Calculated properties

At the r2SCAN molecular dynamics level, the recoil ejection of F from the surface of initially bare W(110), then modified (added F: 4.7 per nm²) (kick along the outward normal to the F atom, which has 2 F-W bonds to the surface and is outermost, 0.85 nm² cell at 0 K) (remark: not checked against measurements) shows an estimated residual outward kinetic energy of F after escape, for a recoil energy of 7.894 eV of 2.39 eV.

At the r2SCAN molecular dynamics level, the recoil ejection of F from the surface of initially clean TiN(100) with 2.8 F atoms added per nm² (0.71 nm² slab at 0 K, outermost F launched along the outward normal, 1 bond to substrate Ti) (remark: not checked against measurements; the fragment may still share charge with the slab where its flight was stopped) shows an estimated residual outward kinetic energy of F after escape, for a recoil energy of 6.479 eV of 0.28 eV.

At the r2SCAN molecular dynamics level, the recoil ejection of F from the surface of clean Cu(111) surface after addition of 1.5 F/nm² (momentum imparted along the outward normal to the topmost atom, F, held to the surface by 3 F-Cu bonds, 0.66 nm² surface cell at 0 K) (remark: not checked against measurements) shows an estimated residual outward kinetic energy of F after escape, for a recoil energy of 6.109 eV of 1.90 eV.

According to r2SCAN molecular dynamics, the recoil ejection of F from the surface of (101)-oriented α-cristobalite SiO2 with surface fluorine at an areal density of 4.9 × 10¹⁴ cm⁻² (1.63 nm² slab at 0 K, outermost F launched along the outward normal, 1 bond to substrate Si) (remark: not checked against measurements) has an estimated residual outward kinetic energy of F after escape, for a recoil energy of 8.315 eV of 0.11 eV and an estimated residual outward kinetic energy of F after escape, for a recoil energy of 10.18 eV of 2.41 eV.